We ran rev-vdW-DF2 on β-I2Zr and found that its net magnetization is 0.00 μB/atom.